Computed values

Formula & Case & Functional & Remark & Result \\
\hline
amorphous SiO2 with 4.1 OH/nm² & band of the antisymmetric C-H stretch of CH2 bonded to two C (mixed with the antisymmetric C-H stretch of CH2 bonded to C and Si; antisymmetric C-H stretch of CH3 bonded to C; one mode per cell) at the reacting site after the step O-H* + O-Si(nPr)Cl2* → (O)2Si(nPr)Cl* + HCl (earlier: Si(nPr)Cl3 binds at O-H and loses Cl as HCl), cell area 1.5 nm² & rev-vdW-DF2 & such values missed their lab check in r2SCAN+rVV10; one small patch, and a learned potential made the glass; the product may have lower forms & harmonic wavenumber 2980 cm-1 \\
adsorbate-free Ru(0001) & band of the C-O stretch of CO bonded to Ru (mixed with the C-O stretch of CO bonded to W; one mode per cell) at the reacting site after the step W(CO)6 → W(CO)5* + CO*, cell area 1.0 nm² & r2SCAN+rVV10 & such values missed their lab check in r2SCAN+rVV10; the product may have lower forms & harmonic wavenumber 2013 cm-1 \\
GaN & defect pair of a Be interstitial and a Cd atom occupying a Ga lattice site, charge +1, C1 but nearly Cs symmetry, local vibrational mode: the 3rd highest of 7, in a phonon gap & HSE06 at r2SCAN's lattice & its lab check passed, but had no case like this & harmonic wavenumber 516 cm-1 \\
β-Si3N4(0001) with 6.0 NH2/nm² and 6.0 NH/nm² & band of the umbrella of CH3 bonded to N (4 modes per cell) at the reacting site before the step N-Hf(NH2)(NMe2)2* + NH3 → N-Hf(NH2)2(NMe2)* + HNMe2 (earlier: Hf(NMe2)4 binds at N-H and loses NMe2 as HNMe2, then NH3 replaces the grafted group's NMe2 with NH2, releasing HNMe2), cell area 1.5 nm² & rev-vdW-DF2 & such values missed their lab check in r2SCAN+rVV10 & harmonic wavenumber (intensity-weighted mean) 1398 cm-1 \\
adsorbate-free Mo(110) & band of the antisymmetric deformation of CH3 bonded to C (8 modes per cell) at the reacting site after the step SiH3(NiPr2) → SiH3* + NiPr2*, cell area 1.1 nm² & PBEsol & such values missed their lab check in r2SCAN+rVV10; the product may have lower forms & harmonic wavenumber (intensity-weighted mean) 1409 cm-1 \\
Si (001) (2×1 phase, H-capped elsewhere) & band of the scissor of GeH2 bonded to Ge and Si (one mode per cell) at the reacting site after the step Ge2H6(g) → Ge2H5* + H* (at the two atoms of one dimer (bare Si and bare Si)), cell area 2.4 nm² & rev-vdW-DF2 & the product may have lower forms & harmonic wavenumber 826 cm-1 \\
hydroxylated m-HfO2(-111) surface (OH coverage: 2.3 nm⁻² terminal, 2.3 nm⁻² bridging) & band of the Hf-O stretch of O bonded to Hf and Mo (mixed with the Hf-O stretch of OH bonded to three Hf; the lower in wavenumber of 2 such; one mode per cell) at the reacting site after the step O-H* + O-MoO2Cl* → (O)2MoO2* + HCl (earlier: MoO2Cl2 binds at O-H and loses Cl as HCl), cell area 1.3 nm² & PBEsol & such values missed their lab check in r2SCAN+rVV10; other bonds also changed, which the equation doesn't show; the product may have lower forms; less sure, as it couples to atoms that were held & harmonic wavenumber 442 cm-1 \\
hydroxylated tetragonal SrTiO3(001), SrO-ended, with 3.3 OH that bridge two Sr and 3.3 lattice OH per nm² & band of the bend of OH bonded to two Sr (mixed with the Ti-O stretch of OH bonded to two Sr and Ti; skeletal bend at OH bonded to two Sr and Ti; 5 modes per cell), 1.2 nm² cell & r2SCAN+rVV10 & such values missed their lab check in r2SCAN+rVV10; the real surface's full reconstruction is left out & harmonic wavenumber (intensity-weighted mean) 469 cm-1; harmonic wavenumber with D in place of H 358 cm-1 \\